Y6Ga2Al (P-62m), (10-10) surface, 13.5 Å film by PBEsol -> workfunction 2.92 eV